compound	space group	method	largest spin moment on one atom [μB]
MnNiTi₂O₆	R3	DFT-PBE	4.225